DFT results

| formula | space group | case | theory | remark | result |
|---|---|---|---|---|---|
| CuGe3As4(110) surface | Pmn2_1 | 10.4 Å film | HSE06 | - | EA 4.47 eV |
| TiSi2C3 | P3m1 | - | r²SCAN+rVV10 | - | volume 11.2 Å3/atom |
| Hf2MnIn(110) surface | P4/mmm | 8.9 Å film | vdW-DF-cx | - | near-Fermi-level density of states (DOS, window half-width ≈ 0.2 eV) 0.828 states/eV per atom |
| BiInO3 (bismuth indate) | Pnma | substitutional Ti on the In site, 1 in 8 | r²SCAN+D3(BJ) | - | net magnetic moment of the simulation cell (spin only) 1 μ_B; max. atomic spin moment m_s 0.726 μ_B |
| Y2GaSnGe | Cm | - | MACE-MPA-0 (machine-learned potential) | - | Voigt–Reuss–Hill shear modulus 33.73 GPa; Hill-averaged Young's modulus 86.73 GPa; formation energy referenced to the Immm phases of Y2GaGe2 and Y2GaSn2 17.43 meV per atom; Poisson's ratio from the Hill-averaged bulk and shear moduli 0.286; polycrystalline P-wave velocity 4.297 km/s; speed of sound (shear waves, polycrystal) 2.354 km/s |
| Au12Ag3Cu | P4/mmm | neutral Au vacancy defect (site 4 of 5), 32-atom cell, from the pure elements | r²SCAN+SOC | doubtful: it includes the strain energy of another functional's geometry | defect formation enthalpy ΔH_f 0.71 eV |
| Sr4TiCoO8 | Cmmm | - | r2SCAN | doubtful: the run may have ended in a false, metastable or unconverged electronic or spin state | spin polarization near E_F -88.73 %; max. atomic spin moment m_s 0.709 μ_B |
| Ag2CuAl2(10-11) surface | R-3m | 9.9 Å film | HSE06 | - | near-Fermi-level density of states (DOS, window half-width ≈ 0.2 eV) 0.279 states/eV per atom |
| Mn3Si (trimanganese silicide) | Pmmn | (100) surface plane, 4.1 Å film | r2SCAN | - | net spin moment 2.22 μB/atom |
| MnAg4Pt4 | Cm | - | BEEF-vdW | doubtful: it includes the strain energy of another functional's geometry | formation energy referenced to the I4/mmm phases of MnPt8 and MnAg8 -8.801 meV per atom |
| Y2Ir3PtSi4 | P-4m2 | neutral Ir vacancy defect (4-fold site), 30-atom cell | r2SCAN | - | near-Fermi-level density of states (DOS, window half-width ≈ 0.4 eV) 0.426 states/eV per atom |
| La2RuFeSi4(010) surface | Amm2 | 6.3 Å film | PBEsol+DMFT | - | maximum PM-phase persistent d-shell moment 1.409 μ_B; maximum equal-time d-shell moment 2.092 μ_B; quasiparticle mass renormalization 1.713 |
| LaEu2Al6Ge6 | P-31m | - | PET-OMat-S (machine-learned potential) | - | ΔH_f -0.46 eV/atom |
| Ti3Ta3GeSi2 | P-62m | - | LDA (VWN) | - | near-Fermi-level density of states (DOS, window half-width ≈ 0.4 eV) 0.781 states/eV per atom |
| Yb2Co3NiSi4 | C222 | - | MACE-MPA-0 (machine-learned potential) | - | speed of sound (shear waves, polycrystal) 2.881 km/s; θ_D from the mean sound velocity 387.8 K |
| ordered Sr0.7Ca0.3(100) surface | P-1 | 11.1 Å film | optB88-vdW | doubtful: it includes the strain energy of another functional's geometry | surface energy γ 0.49 J m⁻² |
| Ti4Nb3 | P21/m | neutral Nb vacancy (site 1 of 3), 28-atom cell | HSE06 | - | near-Fermi-level density of states (DOS, window half-width ≈ 0.4 eV) 1.006 states/eV per atom |
| B2 ScRu | - | substitutional Mn on the Sc site, 1 in 16 | PET-OMat-S (machine-learned potential) | - | ΔE_sub 1.26 eV |
| SrMgCu2Si2 | P-3m1 | substitutional Sn on the Mg site, 1 in 4 | TM | doubtful: it includes the strain energy of another functional's geometry | ΔE_sub 1.12 eV |
| ordered Ge0.125Si0.875 | P2/c | neutral Si vacancy defect (site 2 of 4), 32-atom cell | PBEsol | - | calculated energy gap between occupied and unoccupied states 0.000 eV |
| Sn2Sb3O10 | C2/m | - | OFR2 | doubtful: the average over energy may be far from the value at the Fermi level itself, and can even change the other way | near-Fermi-level density of states (DOS, window half-width ≈ 0.4 eV) 0.192 states/eV per atom |
| MnCr2SnO6 | R3 | - | r²SCAN0 | - | calculated largest gap near E_F 4.491 eV; calculated energy gap between occupied and unoccupied states 4.491 eV; max. atomic spin moment m_s 4.381 μ_B |
| BaIrNiAs2 | I-4m2 | neutral Ba vacancy, 25-atom cell | LDA | - | near-Fermi-level density of states (DOS, window half-width ≈ 0.4 eV) 0.770 states/eV per atom |
| ScCuSe2 | P2/m | - | PBEsol | - | Voigt–Reuss–Hill shear modulus 34.76 GPa; Hill-averaged Young's modulus 88.98 GPa; Poisson's ratio from the Hill-averaged bulk and shear moduli 0.280 |